Calculated properties

formula; space group; system; functional; remark; quadrupole coupling constant C_Q(²⁷Al) [MHz]; spin density integrated over the atom's Voronoi cell [electrons]
alpha-Al2O3; R-3c; Mg on Al's site next to interstitial H, charge +1, spin 1/2, about C1 symmetry, nucleus: Al with 6 O at 1.83 to 1.99 Å, 1.88 Å from the atom with the most spin; r²SCAN on HSE06 geometries; this charge is never the stable one; -2.36; -0.008
wurtzite AlN; P63mc; Si on Al's site, charge 0, spin 1/2, about Cs symmetry, nucleus: Al with 4 N at 1.88 to 1.90 Å, 3.15 Å from the atom with the most spin; PBEsol on HSE06 geometries; this charge is never the stable one; -2.31; 0.020